crystal  symmetry  method  wire-grid polarization extinction ratio (PER) at 365 nm [dB]  WGP transmittance T at λ = 365 nm [%]
Zr2TiO3  P-62m  Meep, on r2SCAN+U  24.6  66